Simulation summary

tetragonal Be8Ge15N32PbZn8 [#81], (101)-oriented surface by r2SCAN (remark: may be polar) => specific surface energy 2.04 J/m2
tetragonal Al2InN3 [#136] by HSE06 => calculated band gap 3.38 eV
K2SiO3 [Cmce], (041) surface by r2SCAN => specific surface energy 0.33 J/m2
trigonal KPtSr2YZn3 [#164] by r²SCAN+rVV10 => net magnetization 0.00 μ_B/atom
hexagonal B3NPbScYZr [#187] by PBEsol => heat of formation -1.04 eV/atom
tetragonal AlLaO3 [#140], (211)-oriented surface by r2SCAN => specific surface energy 1.63 J/m2
rhombohedral AlAs7In6 [#146] by r²SCAN+rVV10 => average volume per atom 27.2 Å³ per atom
cubic MgMnSc4Se8 [#216] by r2SCAN (remark: the magnetic order is undecided) => maximum atomic magnetic moment μ_max 4.32 μ_B, spontaneous magnetization 0.17 T, energy of the lowest non-ferromagnetic order relative to the ferromagnetic state -5 meV per magnetic atom
monoclinic AgBe7S16TlZn7 [#8] by r²SCANh => heat of formation -0.95 eV/atom
trigonal Ag14Co16Mn4O42Te [#143] by r²SCAN+U+rVV10 => interlayer slip barrier per unit area 1.12 meV/Å^2
TiRuIrAl [F-43m] by r2SCAN => net magnetization 0.00 μ_B/atom
monoclinic C8Hf2Sc4SnTa4 [#10] by r2SCAN => theoretical density 9.11 g cm⁻³, decomposition energy ΔEd (compound minus competing phases) 73 meV per atom, atomization energy per atom 7.38 eV/atom, Fermi-level density of states 0.32 per eV per atom
tetragonal AgCuKS4Sb [#82], (301)-oriented surface by r²SCAN+rVV10 => specific surface energy 0.35 J/m2
L12 Ni3Pd [#221] by r2SCAN => shear elastic modulus 80 GPa, Young modulus 211 GPa
monoclinic Bi3S6Sb [#6] by r²SCAN+rVV10 => heat of formation -0.39 eV/atom
tetragonal AlCs3Cu2S8Sn2 [#89], (210)-oriented surface by r2SCAN (remark: perhaps lowered by a distortion) => specific surface energy 0.21 J/m2
Cs2AgGe3Sb [P213] by r2SCAN => B0 26 GPa
GdY17Ga6O36 [Cm], (11-1) surface by r2SCAN => specific surface energy 1.13 J/m2
triclinic I10La6Te [#2] by r²SCAN+rVV10 => net magnetization 0.00 μ_B/atom
orthorhombic Al2O4Pb [#40], neutral vacant oxygen site (Vac_O), O-rich by r2SCAN => formation enthalpy 6.06 eV
tetragonal B5CK [#99] by HSE06 => calculated band gap 1.63 eV
orthorhombic FeMn2Rh4Sb [#59], (001)-oriented surface by r2SCAN => specific surface energy 1.13 J/m2
TaZnGa2 [P4/mmm] by PBEsol => heat of formation -0.11 eV/atom
triclinic As4Cs2Sb2Te [#2] by r²SCAN+rVV10 => area fraction of the dominant facet family in the Wulff shape 14 %, equilibrium morphology flatness 1.1, elongation of the equilibrium morphology 1.05, equilibrium crystal shape (ECS) sphericity Ψ 0.94